Within r2SCAN+rVV10, a self-localized electron in MgPSeS$_{2}$ (C2/m) is found to have a trapping energy of 0.42 eV, a level below conduction band of 1.38 eV, a distortion energy of 0.96 eV and a hopping barrier of 0.42 eV.